{"compound": "Ag2HgO2", "space_group": "I4/mmm, no. 139", "method": "PBE", "softest optical mode frequency at q = 0 (negative if unstable) [cm⁻¹]": -26.59}
{"compound": "Ba2PCl", "space_group": "R-3m, no. 166", "system": "uniaxially strained by +3% along [1-100]", "method": "PET-OMat-S (machine-learned potential)", "softest optical mode frequency at q = 0 (negative if unstable) [cm⁻¹]": 65.06}
{"compound": "wurtzite GaN", "space_group": "P63mc, no. 186", "system": "uniaxially strained by -2.4% along [1-100]", "method": "GFN1-xTB (tight binding)", "softest optical mode frequency at q = 0 (negative if unstable) [cm⁻¹]": 97.18}
{"compound": "B2PN", "space_group": "P-4m2, no. 115", "method": "PBE", "softest optical mode frequency at q = 0 (negative if unstable) [cm⁻¹]": 413.7}
{"compound": "NaNbCl6", "system": "two-dimensional crystal, +1.5% equibiaxial in-plane strain", "method": "PBEsol", "softest optical mode frequency at q = 0 (negative if unstable) [cm⁻¹]": 20.04}
{"compound": "Mo5B6", "space_group": "Cmmm", "method": "PBEsol", "softest optical mode frequency at q = 0 (negative if unstable) [cm⁻¹]": 116.8}
{"compound": "Li4AsF", "space_group": "R-3m", "method": "PET-MAD-S 1.6 (machine-learned potential)", "softest optical mode frequency at q = 0 (negative if unstable) [cm⁻¹]": -219.6}
{"compound": "rock-salt TiN", "space_group": "Fm-3m", "system": "+1% uniaxial strain along [001]", "method": "GFN1-xTB (tight binding)", "softest optical mode frequency at q = 0 (negative if unstable) [cm⁻¹]": 258.2}
{"compound": "GaAlP2", "space_group": "P3m1", "system": "+1.6% uniaxial strain along [0001]", "method": "GFN1-xTB (tight binding)", "softest optical mode frequency at q = 0 (negative if unstable) [cm⁻¹]": 83.86}
{"compound": "TaC", "space_group": "P63/mmc, no. 194", "method": "CHGNet 0.3.0 (machine-learned potential)", "softest optical mode frequency at q = 0 (negative if unstable) [cm⁻¹]": 81.10}
{"compound": "NbRuMo2", "space_group": "Fm-3m, no. 225", "method": "PBEsol", "softest optical mode frequency at q = 0 (negative if unstable) [cm⁻¹]": 80.26}
{"compound": "cubic CsGeI3", "space_group": "Pm-3m, no. 221", "method": "PBEsol", "softest optical mode frequency at q = 0 (negative if unstable) [cm⁻¹]": -31.93}
{"compound": "CdZnGe2O6", "space_group": "R3", "method": "SevenNet-l3i5 (machine-learned potential)", "softest optical mode frequency at q = 0 (negative if unstable) [cm⁻¹]": 83.03}
{"compound": "alpha-NaCoO2", "system": "+3% [1-100] uniaxial strain, lateral dimensions fixed", "method": "PBEsol", "softest optical mode frequency at q = 0 (negative if unstable) [cm⁻¹]": 181.1}
{"compound": "ordered Mg0.5Cd0.5Se0.25Te0.75", "space_group": "R3m, no. 160", "method": "PET-MAD-S 1.6 (machine-learned potential)", "softest optical mode frequency at q = 0 (negative if unstable) [cm⁻¹]": 24.86}
{"compound": "SnCO4", "space_group": "I-4, no. 82", "system": "+1.2% biaxial strain parallel to (001)", "method": "PBE", "softest optical mode frequency at q = 0 (negative if unstable) [cm⁻¹]": 151.0, "mean electronic dielectric constant ε∞": 3.450, "long-wavelength index of refraction (isotropic average)": 1.857, "optical anisotropy Δn (ne − no)": -0.005}
{"compound": "Bi2Te2Se", "space_group": "R-3m", "system": "-4.5% biaxial strain in the (0001) plane", "method": "GFN1-xTB (tight binding)", "softest optical mode frequency at q = 0 (negative if unstable) [cm⁻¹]": 40.25}
{"compound": "BiNiO3", "space_group": "R3c, no. 161", "method": "SevenNet-l3i5 (machine-learned potential)", "remark": "doubtful: it relaxed to a cell whose proportions differ from the given one's by over 8%", "softest optical mode frequency at q = 0 (negative if unstable) [cm⁻¹]": -437.5}
{"compound": "TiTaNbAl9", "space_group": "Fmm2, no. 42", "method": "MACE-MPA-0 (machine-learned potential)", "softest optical mode frequency at q = 0 (negative if unstable) [cm⁻¹]": 102.5}
{"compound": "YbNi2SiGe", "space_group": "I4mm, no. 107", "method": "PET-OMat-S (machine-learned potential)", "softest optical mode frequency at q = 0 (negative if unstable) [cm⁻¹]": 107.5}
{"compound": "θ-CuGa2", "space_group": "P4/mmm", "method": "r²SCAN", "softest optical mode frequency at q = 0 (negative if unstable) [cm⁻¹]": 75.97}
{"compound": "Al2AsP", "space_group": "P-4m2", "method": "LDA", "softest optical mode frequency at q = 0 (negative if unstable) [cm⁻¹]": 115.4, "mean electronic dielectric constant ε∞": 8.936}
{"compound": "wurtzite AlN", "system": "at the lattice parameters of GaN", "method": "PBEsol", "softest optical mode frequency at q = 0 (negative if unstable) [cm⁻¹]": 233.2}
{"compound": "Hf3Si3N8", "space_group": "P-6, no. 174", "method": "PBEsol", "softest optical mode frequency at q = 0 (negative if unstable) [cm⁻¹]": -107.1, "mean electronic dielectric constant ε∞": 5.578, "long-wavelength index of refraction (isotropic average)": 2.362, "optical anisotropy Δn (ne − no)": 0.068}
{"compound": "Cd3S2Te", "space_group": "P3m1, no. 156", "system": "-2% biaxial strain parallel to (0001)", "method": "CHGNet 0.3.0 (machine-learned potential)", "softest optical mode frequency at q = 0 (negative if unstable) [cm⁻¹]": 19.30}
{"compound": "Li2HfN2", "space_group": "P-3m1, no. 164", "method": "MS2", "softest optical mode frequency at q = 0 (negative if unstable) [cm⁻¹]": 190.0}
{"compound": "Cs2MoCl3Br3", "space_group": "R3m", "method": "PET-OMat-S (machine-learned potential)", "softest optical mode frequency at q = 0 (negative if unstable) [cm⁻¹]": 28.86}
{"compound": "FeAl", "space_group": "Pm-3m", "system": "-0.8% biaxial strain in the (001) plane", "method": "PBE", "softest optical mode frequency at q = 0 (negative if unstable) [cm⁻¹]": 349.8}
{"compound": "Tl2Te5", "space_group": "I4/m", "method": "PBEsol", "softest optical mode frequency at q = 0 (negative if unstable) [cm⁻¹]": 13.23}
{"compound": "PdRu3", "space_group": "Pm-3m", "method": "PET-OMat-S (machine-learned potential)", "softest optical mode frequency at q = 0 (negative if unstable) [cm⁻¹]": 90.97}
{"compound": "RuPdZnPb", "space_group": "P4mm, no. 99", "system": "-0.8% biaxial strain parallel to (001)", "method": "PET-MAD-S 1.6 (machine-learned potential)", "softest optical mode frequency at q = 0 (negative if unstable) [cm⁻¹]": 81.56}
{"compound": "ordered Ba0.5Sr0.5HfO3", "space_group": "P4/mmm, no. 123", "method": "PBE", "softest optical mode frequency at q = 0 (negative if unstable) [cm⁻¹]": 40.61}